Computed values

We ran HSE06 on monoclinic Cu$_{6}$BaSeTe$_{6}$ (P2, No. 3) and found that its theoretical largest energy gap near the Fermi level is 0.493 eV and its theoretical energy gap between occupied and unoccupied states is 0.493 eV.

We ran HSE12 on rhombohedral CuY$_{2}$Se (R-3m, No. 166) and found that its DOS near E$_{F}$ (about ±0.4 eV) is 0.539 states/eV per atom.